Simulation summary

fluorinated α-Al2O3(0001), with 5.1 terminal F and 5.1 bridging F per nm², surface Al atom (bonded to 2 F and 2 O; 1.6 Å below the surface's top heavy atom; one of 7 alike) by r2SCAN+rVV10 → min. Al-F bond distance 1.63 Å, maximum bond distance r_max(Al–F) 1.87 Å, Al–O bond length 1.75 Å